First-principles data

We ran BEEF-vdW on a W-on-Ta substitution (W(Ta)) in tantalum aluminum silicide Ta4AlSi [I422] (sublattice concentration 1/16) (remark: doubtful: it includes the strain energy of another functional's geometry) and found that its ΔE_sub is 0.61 eV.